Computed values

* InGaAl₂S₆ (space group R3): HSE06@PBE computed band gap 2.21 eV
* GeSc2Te4 (space group F222): PBEsol unit-cell parameter a 8.236 Å, b-axis length 8.239 Å, c 11.54 Å, theoretical density 5.708 g/cm^3, average distance from each atom to its closest neighbor 2.884 Å